Computed values

DD-PBE0 on HSE06 geometries run on monoclinic HfO2, niobium–nitrogen complex (Nb_Hf–N_O), charge -1, spin 1/2, on the O site with 4 Hf at a mean 2.20 Å, about C1 symmetry, nucleus: O with 2 Hf at 2.03 to 2.12 Å and 1 Nb at 2.10 Å, 2.1 Å from the atom with the most spin (remark: the sign means little, as η is near 1) finished: quadrupole coupling eQVzz/h of ¹⁷O = 1.33 MHz